Computed values

Compound	Space group	Functional	Vibrational free energy (50 K) [meV/atom]	Vibrational free energy (100 K) [meV/atom]	Vibrational free energy (200 K) [meV/atom]	Vibrational free energy (298 K) [meV/atom]	Vibrational free energy (600 K) [meV/atom]	Vibrational free energy (1000 K) [meV/atom]
rhombohedral HgIn4P4S	R3m, No. 160	r²SCAN+rVV10	35	30	9	-22	-159	-399